DFT results

- isolated slab with 3 metal-atom layers built from bulk P21/c HfO2 in the (101) orientation, clean slab: r2SCAN+rVV10 (remark: not checked against measurements; the film left that phase as it relaxed, and what it became depends on the search) mean bond length of O bound to 2 cations (at the surface) 1.96 Å, mean Bader charge of O bound to 2 cations (at the surface) -1.24 e, mean bond length of O bound to 3 cations (at the surface) 2.13 Å, mean Bader charge of O bound to 3 cations (at the surface) -1.34 e
- freestanding (010)-oriented Hf0.5Zr0.5O2 thin film 3 cation layers thick, cut from the ferroelectric orthorhombic Pca2_1 phase, adsorbate-free, polar along c, Hf and Zr ordered in alternate layers: r2SCAN+rVV10 (remark: not checked against measurements; it may have no barrier to the lower form; only metastable) mean bond length of O bound to 2 cations (at the face with the lower vacuum level) 1.98 Å, mean Bader charge of O bound to 2 cations (at the face with the lower vacuum level) -1.22 e, mean bond length of O bound to 4 cations (at the face with the lower vacuum level) 2.22 Å, mean Bader charge of O bound to 4 cations (at the face with the lower vacuum level) -1.37 e
- isolated slab with 8 metal-atom layers built from bulk P21/c ZrO2 in the (-101) orientation, clean slab: r2SCAN+rVV10 (remark: not checked against measurements) mean bond length of O bound to 2 cations (at the surface) 2.01 Å, mean Bader charge of O bound to 2 cations (at the surface) -1.29 e, mean bond length of O bound to 3 cations (at the surface) 2.11 Å, mean Bader charge of O bound to 3 cations (at the surface) -1.31 e